{"formula": "NiAs-type TiAs", "case": "under an applied pressure of 8 GPa", "xc": "optB88-vdW", "calculated band gap Eg [eV]": 0.00}
{"formula": "Mg2RuAl", "sg": "P63/mmc", "xc": "PBEsol", "electronic DOS in a window of about ±0.2 eV centered on the Fermi energy [states/eV per atom]": 0.462}
{"formula": "CdZn3S2Se2", "sg": "P3m1, trigonal", "xc": "PBEsol", "formation energy [eV atom⁻¹]": -0.69}
{"formula": "Sc2Te", "sg": "P63/mmc, hexagonal", "xc": "PET-MAD-S 1.6 (machine-learned potential)", "elastic modulus C44 [GPa]": 38.15, "ν_VRH": 0.266, "isotropic aggregate VP [km/s]": 4.664, "isotropic aggregate VS [km/s]": 2.633, "θD from the mean sound velocity [K]": 292.9}